Computed values

According to RPBE on rescaled r2SCAN geometries, the Ru-Ru pair (Ru on Mo's site) in Mo (space group Im-3m) (108-site supercell) (remark: the same calculation in r2SCAN missed its lab check on indium's pairs in Cu and Ag) has a binding energy of the lowest-energy configuration found (positive = attractive) of 0.113 eV.